{"compound": "Bi2O2S (bismuth oxysulfide)", "space_group": "No. 15", "method": "PBEsol", "lowest optical phonon frequency at Γ (imaginary shown as negative) [1/cm]": 54.02, "orientationally averaged electronic relative permittivity εr,∞": 10.30, "n∞ (orientational average)": 3.210}
{"compound": "Al2In2PAsSb2", "space_group": "Fmm2", "system": "+2% uniaxial strain along [100]", "method": "PBEsol", "lowest optical phonon frequency at Γ (imaginary shown as negative) [1/cm]": 57.61}
{"compound": "LuInSe2", "space_group": "R3m", "system": "-0.5% biaxial strain in the (0001) plane", "method": "PBEsol", "lowest optical phonon frequency at Γ (imaginary shown as negative) [1/cm]": 45.91}
{"compound": "Mo4Al3Pt", "space_group": "No. 35", "method": "PBEsol", "lowest optical phonon frequency at Γ (imaginary shown as negative) [1/cm]": -69.28}
{"compound": "LaBrI2", "space_group": "No. 11", "method": "PBEsol", "lowest optical phonon frequency at Γ (imaginary shown as negative) [1/cm]": 58.49, "orientationally averaged electronic relative permittivity εr,∞": 5.535, "n∞ (orientational average)": 2.353}
{"compound": "Pt2RhZn", "space_group": "No. 25", "method": "PBEsol", "lowest optical phonon frequency at Γ (imaginary shown as negative) [1/cm]": 79.17, "EPC constant λ": 0.637, "electron mean free path at 300 K [nm]": 3.456}
{"compound": "Ti4ZnInO2", "space_group": "No. 187", "system": "-2.4% isotropic strain within the (10-10) plane", "method": "PET-OMAD-S (machine-learned potential)", "lowest optical phonon frequency at Γ (imaginary shown as negative) [1/cm]": 75.01}
{"compound": "CoPtB2", "space_group": "No. 38", "method": "r²SCAN", "lowest optical phonon frequency at Γ (imaginary shown as negative) [1/cm]": 169.0}